DFT results

According to r2SCAN+rVV10, a loss peak (mostly the Si-H stretch of SiH bonded to three Si) in the infrared difference spectrum (after less before, reacting groups only, field normal to the surface, 20 cm-1 line width) of the step SbH3(g) → SbH2* + H* (at two bonded surface atoms (bare Si and bare Si)) on Si(110) slab with H atoms on the remaining surface sites (1.3 nm² surface cell) (remark: not checked against measurements; this method's intensities are noisy on Si and Ge, and weak ones by twofold or more; the product may have lower forms) has an I<sub>IR</sub> lost per cell (one line of equal height) of 4.2 km/mol.
According to r2SCAN+rVV10, a loss peak (mostly the O-H stretch of weakly hydrogen-bonded OH bonded to Si) in the infrared difference spectrum (after less before, reacting groups only, field normal to the surface, 20 cm-1 line width) of the step O-H* + Si(nPr)Cl3 → O-SiCl3* + C3H8 on SiO<sub>2</sub>(101) (α-cristobalite, 4.9 single silanols/nm²) (1.6 nm² surface cell) (remark: not checked against measurements; the product may have lower forms) has an I<sub>IR</sub> lost per cell (one line of equal height) of 18 km/mol.
According to r2SCAN+rVV10, a loss peak (mostly the Mo-N stretch of N bonded to Mo and Si) in the infrared difference spectrum (after less before, reacting groups only, field normal to the surface, 20 cm-1 line width) of the step N-MoCl4* + NH3 → N-MoCl3(NH2)* + HCl (earlier: MoCl5 binds at N-H and loses Cl as HCl; one surface proton had also moved) on β-Si<sub>3</sub>N<sub>4</sub>(0001) covered with NH<sub>2</sub> (6.0 nm⁻²) and NH (6.0 nm⁻²) (1.5 nm² surface cell) (remark: not checked against measurements; the product may have lower forms) has an I<sub>IR</sub> lost per cell (one line of equal height) of 120 km/mol.
According to r2SCAN+rVV10, a loss peak (mostly the O-H stretch of OH bonded to two Al) in the infrared difference spectrum (after less before, reacting groups only, field normal to the surface, 20 cm-1 line width) of the step O-H* + O-MoF5* → (O)2MoF4* + HF (earlier: MoF6 binds at O-H and loses F as HF) on hydroxylated α-Al<sub>2</sub>O<sub>3</sub>(0001) surface with 15.3 bridging OH groups per nm² (1.4 nm² surface cell) (remark: not checked against measurements; the product may have lower forms) has an I<sub>IR</sub> lost per cell (one line of equal height) of 14 km/mol.